First-principles data

compound	space group	method	remark	energy of mixing from AlSb and AlAs in the F-43m structure [meV/atom]
Al4SbAs3	P-43m	DFT-HSE06	doubtful: it includes the strain energy of another functional's geometry	32.27